First-principles data

L12 TaRh₃(221) slab by DFT (r2SCAN) → surface energy per unit area 2.8 J m⁻²
MgCrO4 (Cmcm), (111) surface, no spin by DFT (r2SCAN) → surface energy per unit area 0.7 J m⁻²
Mn₃Pd₇(201) slab (C2/m, #12) by DFT (r2SCAN) → surface energy per unit area 1.7 J m⁻²
CaMoN₃(111) slab (C2/m, #12) by DFT (r2SCAN) → surface energy per unit area 0.8 J m⁻²